First-principles data

- a-SiO2 (4.1 OH/nm²), C atom (in a molecule with no bond to the surface; bonded to 2 F and C; one of 2 alike) of intact adsorbed hexafluorobutadiene, surface coverage 0.69 nm⁻²: r2SCAN ΔSCF on r2SCAN+rVV10 geometries (remark: its lab check passed, but had no case like this; one small patch, and a learned potential made the glass; the surface is metastable, as it has a lower form) C 1s XPS peak position on a binding-energy scale zeroed at the adsorbate-free surface's vacuum level and calibrated with one measured line 295.46 eV
- pristine Ru(0001), C atom (bonded to 2 N, and to 3 Ru of the surface) of intact adsorbed 1,3-dimethylimidazol-2-ylidene, surface coverage 0.99 nm⁻²: r2SCAN ΔSCF on r2SCAN+rVV10 geometries (remark: its lab check passed, but had no case like this) BE(C 1s) relative to the Fermi edge with single-line experimental calibration 285.23 eV
- surface-fluorinated monoclinic HfO2(001) bearing 7.6 bridging fluorine atoms per square nanometer, C atom (in C3H9Si; bonded to 3 H and Si; C-Si 1.86 Å; one of 2 alike) of reacted SiMe3Cl (split into C3H9Si (on O) and Cl (on Hf)), surface coverage 0.95 nm⁻²: PBEsol ΔSCF on r2SCAN+rVV10 geometries (remark: its lab check passed, but had no case like this; one of several forms of this termination; the surface is metastable, as it has a lower form; other products may be lower) C 1s XPS peak position on a binding-energy scale zeroed at the adsorbate-free surface's vacuum level and calibrated with one measured line 289.34 eV
- Mo(110) surface with a 1/2 ML (2×1) oxygen overlayer in threefold sites, C atom (bonded to 3 H and C; C-C 1.53 Å) of intact adsorbed GaEt3, surface coverage 0.89 nm⁻²: RPBE ΔSCF on r2SCAN+rVV10 geometries (remark: its lab check passed, but had no case like this; at best metastable, as a reacted form is lower) BE(C 1s) relative to the Fermi edge with single-line experimental calibration 284.05 eV